DFT results

formula; system; functional; remark; ruthenium 3d5/2 core-electron binding energy shift (ΔCEBE) from the same level in the substrate [eV]
bare RuAl (110) substrate; "surface Ru atom (bonded to 6 Al and 4 Ru, and to Cl of the adsorbate; level with the adsorbate-free surface's top heavy atom; one of 2 alike) beside reacted InCl3 (split into ClIn (on Ru) and 2 × Cl (on Al and Ru)), coverage 1.00 per nm²"; PBEsol ΔSCF on r2SCAN+rVV10 geometries; "its lab check passed, but had no case like this; other products may be lower"; 0.00